Calculated properties

(12-32) ordered OsGe0.25Si0.75 surface (R3, no. 146) by r2SCAN (remark: may be polar) -> E_surf 2.29 J/m²
(10-11) AcAl2 surface (P6/mmm, no. 191) by r2SCAN -> E_surf 0.96 J/m²